compound; symmetry; case; theory; remark; result; measured
Y₃Pd₄Ga₄; C2/m; Cd replacing Ga, 1/12 substitution; DFT-r2SCAN; -; near-Fermi-level density of states (DOS, window half-width ≈ 0.4 eV) 0.521 states/eV per atom; -
Y2PtTe; R-3m; (11-20) surface, 4.1 Å film; PET-MAD-S 1.6 (machine-learned potential); -; γ_surf 0.92 J m⁻²; -
HfTiP; P31m; neutral P vacancy (next to 6 Hf and 3 Ti), 27-atom simulation cell; optB88-vdW; -; near-Fermi-level density of states (DOS, window half-width ≈ 0.4 eV) 0.729 states/eV per atom; -
Y₂Cu₂Te; P6̄m2; -; SevenNet-0 (machine-learned potential); -; "C44 30.66 GPa; νH 0.334"; -
Ga; -; (010) film, about 12 Å thick; DFT-r2SCAN; doubtful; near-Fermi-level density of states (DOS, window half-width ≈ 0.2 eV) 0.382 states/eV per atom; -
Pd₆Sn₂P; P31m; -; DFT-PBEsol; -; near-Fermi-level density of states (DOS, window half-width ≈ 0.4 eV) 0.264 states/eV per atom; -
Ta₈Au; I4/mmm; -; EAM (force field); -; "modulus of rigidity (Hill average) 60.97 GPa; Hill-averaged Young's modulus 164.1 GPa; C11 236.1 GPa; C12 150.1 GPa; C13 146.9 GPa; C33 233.6 GPa"; -
Ti₂CrCo; Fm3̄m; -; DFT-PBEsol; -; heat of formation -0.22 eV atom⁻¹; -
Pt2Ni3B2; C2/m; -; DFT-r2SCAN; -; near-Fermi-level density of states (DOS, window half-width ≈ 0.2 eV) 0.452 states/eV per atom; -
ZnO; F-43m; Pb substituting for Zn, 1 in 16; AK13; -; "computed maximum bandgap in the neighbourhood of the Fermi energy 1.968 eV; computed gap between the highest occupied and lowest unoccupied levels 1.968 eV"; undoped ZnO (zinc blende, F-43m): band gap = 3.27 eV
Mg₂ScCu; P4mm; Zn replacing Mg (4-fold site), 5% Zn substitution; vdW-DF-cx; -; near-Fermi-level density of states (DOS, window half-width ≈ 0.4 eV) 0.641 states/eV per atom; -
BaTi₂HfO₆; Pmn2₁; Rb replacing Ba, 1/4 substitution; HLE16; -; "net spin magnetic moment per cell 6.999 Bohr magnetons; maximum local spin moment 1.009 Bohr magnetons"; -